Calculated properties

When Ni2MnV (space group P4/mmm, No. 123) is calculated with r²SCAN, the interband contribution to ε_2 at 3 eV is 23 and the interband contribution to ε_2 at 5 eV is 8.3.
We ran r²SCAN on Ag8In2Sn (space group C2/m) and found that its interband contribution to ε_2 at 0.5 eV is 96, its interband contribution to ε_2 at 0.75 eV is 45, its interband contribution to ε_2 at 1 eV is 29, its interband contribution to ε_2 at 1.25 eV is 23, its interband contribution to ε_2 at 1.5 eV is 19 and its interband contribution to ε_2 at 2 eV is 15.
We ran r²SCAN on PdCoGe4 (space group R-3m, No. 166) and found that its interband contribution to ε_2 at 0.5 eV is 63, its interband contribution to ε_2 at 0.75 eV is 35, its interband contribution to ε_2 at 1 eV is 31, its interband contribution to ε_2 at 1.25 eV is 30, its interband contribution to ε_2 at 1.5 eV is 28 and its interband contribution to ε_2 at 2 eV is 18.
We ran r²SCAN on InNiBa (space group C2/m, No. 12) and found that its interband contribution to ε_2 at 0.5 eV is 52, its interband contribution to ε_2 at 0.75 eV is 40, its interband contribution to ε_2 at 1 eV is 28, its interband contribution to ε_2 at 1.25 eV is 20, its interband contribution to ε_2 at 1.5 eV is 16 and its interband contribution to ε_2 at 2 eV is 12.
When Mo14VTi (space group Cmmm, No. 65) is calculated with r²SCAN, the interband contribution to ε_2 at 3 eV is 24 and the interband contribution to ε_2 at 5 eV is 18.
When Pd5LaCaAs2 (space group P4/mmm, No. 123) is calculated with r²SCAN, the interband contribution to ε_2 at 0.5 eV is 57, the interband contribution to ε_2 at 0.75 eV is 37, the interband contribution to ε_2 at 1 eV is 33, the interband contribution to ε_2 at 1.25 eV is 34, the interband contribution to ε_2 at 1.5 eV is 22 and the interband contribution to ε_2 at 2 eV is 16.
When CdHgTeSe (space group R3m, No. 160) is calculated with r²SCAN+rVV10, the interband contribution to ε_2 at 3 eV is 7.3 and the interband contribution to ε_2 at 5 eV is 7.9.
When Mg3Au4Zn (space group P4/mmm) is calculated with r²SCAN, the interband contribution to ε_2 at 0.5 eV is 66, the interband contribution to ε_2 at 0.75 eV is 28, the interband contribution to ε_2 at 1 eV is 22, the interband contribution to ε_2 at 1.25 eV is 25, the interband contribution to ε_2 at 1.5 eV is 32 and the interband contribution to ε_2 at 2 eV is 14.
When In4AgMg5 (space group P4/mmm, No. 123) is calculated with r²SCAN, the interband contribution to ε_2 at 3 eV is 6.0 and the interband contribution to ε_2 at 5 eV is 1.2.
When Ca3Pd6In2 (space group Im-3m) is calculated with r²SCAN, the interband contribution to ε_2 at 3 eV is 13 and the interband contribution to ε_2 at 5 eV is 3.4.
We ran r²SCAN on Al9Rh3La2 (space group Cmcm, No. 63) and found that its interband contribution to ε_2 at 0.5 eV is 40, its interband contribution to ε_2 at 0.75 eV is 21, its interband contribution to ε_2 at 1 eV is 10, its interband contribution to ε_2 at 1.25 eV is 13, its interband contribution to ε_2 at 1.5 eV is 19 and its interband contribution to ε_2 at 2 eV is 25.
When Hf3IrN (space group Cmcm) is calculated with r²SCAN, the interband contribution to ε_2 at 3 eV is 11 and the interband contribution to ε_2 at 5 eV is 10.